First-principles data

Br₄CdZn [P222₁, No. 17] / OFR2 (remark: doubtful: it includes the strain energy of another functional's geometry) / E_form -1.1 eV per atom
InLaLi₂O₄ [I4̄2m, No. 121] / PBEsol+D3(BJ) (remark: doubtful: it includes the strain energy of another functional's geometry) / E_form -2.4 eV per atom
GaW₃ [Pm3̄n, No. 223] / PBEsol / E_form 0.0 eV per atom
AlSc2In [Pmmm] / PBEsol / E_form -0.5 eV per atom
Sr4CdAg3In4 [Pm] / SevenNet-0 (machine-learned potential) / E_form -0.4 eV per atom
Pt₂ScY [P4/mmm, No. 123] / r²SCAN / E_form -1.3 eV per atom
InFBrI [R3m] / rVV10 / E_form -1.3 eV per atom
PbMoSe4 [I41/a] / r²SCAN / E_form -0.3 eV per atom
GeLa₂Y [P4/mmm, No. 123] / HSE06 / E_form -0.4 eV per atom
Al₂Cu₂HfZn₂Zr [P4̄m2, No. 115] / TM (remark: doubtful: it includes the strain energy of another functional's geometry) / E_form -0.2 eV per atom
B₃Ba₄N₆Na [Im3̄m, No. 229] / LDA / E_form -1.4 eV per atom
CuSr [R3̄m, No. 166] / vdW-DF2 / E_form -0.3 eV per atom
Be₂MgSSe₂ [Cc, No. 9] / r²SCAN / E_form -1.2 eV per atom
CoCu₂Sn₂ [P6̄m2, No. 187] / SOGGA / E_form -0.1 eV per atom
HfP₆Y₄Zr [Cmmm, No. 65] / optB86b-vdW (remark: doubtful: it includes the strain energy of another functional's geometry) / E_form -1.6 eV per atom
B₂BaGeO₆ [R3̄, No. 148] / r²SCAN / E_form -2.6 eV per atom